DFT results

[r²SCAN with spin–orbit coupling] cubic Fr4H3F (Pm-3m): spin-orbit split-off energy = 0.00 eV, magnitude of the valence-band spin splitting = 0.00 meV, valence-band spin-splitting coefficient α = 0.00 eV Å, conduction band spin-splitting energy = 0.00 meV, SOC-induced spin-splitting parameter α (conduction band) = 0.00 eV Å
[r²SCAN with spin–orbit coupling] BaLaAgSe3 (Cmcm): spin-orbit split-off energy = 0.26 eV, magnitude of the valence-band spin splitting = 0.00 meV, valence-band spin-splitting coefficient α = 0.00 eV Å, conduction band spin-splitting energy = 0.00 meV, SOC-induced spin-splitting parameter α (conduction band) = 0.00 eV Å
[r²SCAN with spin–orbit coupling] cubic Rb2LiInBr6 (Fm-3m): spin-orbit split-off energy = 0.30 eV, magnitude of the valence-band spin splitting = 0.00 meV, valence-band spin-splitting coefficient α = 0.00 eV Å, conduction band spin-splitting energy = 0.00 meV, SOC-induced spin-splitting parameter α (conduction band) = 0.00 eV Å
[r²SCAN with spin–orbit coupling] monoclinic Cs3IrF6 (C2/m): spin-orbit split-off energy = 0.75 eV, magnitude of the valence-band spin splitting = 0.00 meV, valence-band spin-splitting coefficient α = 0.00 eV Å, conduction band spin-splitting energy = 0.00 meV, SOC-induced spin-splitting parameter α (conduction band) = 0.00 eV Å
[r²SCAN with spin–orbit coupling] RaYCuSe3 (Cmcm): spin-orbit split-off energy = 0.23 eV, magnitude of the valence-band spin splitting = 0.00 meV, valence-band spin-splitting coefficient α = 0.00 eV Å, conduction band spin-splitting energy = 0.00 meV, SOC-induced spin-splitting parameter α (conduction band) = 0.00 eV Å
[r²SCAN with spin–orbit coupling] monoclinic Y2Se3 (P2_1/m): spin-orbit split-off energy = 0.37 eV, magnitude of the valence-band spin splitting = 0.00 meV, valence-band spin-splitting coefficient α = 0.00 eV Å, conduction band spin-splitting energy = 0.00 meV, SOC-induced spin-splitting parameter α (conduction band) = 0.00 eV Å
[r²SCAN with spin–orbit coupling] Ca3PCl3 (Pm-3m): spin-orbit split-off energy = 0.038 eV, magnitude of the valence-band spin splitting = 0.00 meV, valence-band spin-splitting coefficient α = 0.00 eV Å, spin-orbit split-off energy of the conduction band = 0.00 eV, conduction band spin-splitting energy = 0.00 meV
[r²SCAN with spin–orbit coupling] cubic Ba2CaSeO6 (Fm-3m): spin-orbit split-off energy = 0.018 eV, magnitude of the valence-band spin splitting = 0.00 meV, valence-band spin-splitting coefficient α = 0.00 eV Å, conduction band spin-splitting energy = 0.00 meV, SOC-induced spin-splitting parameter α (conduction band) = 0.00 eV Å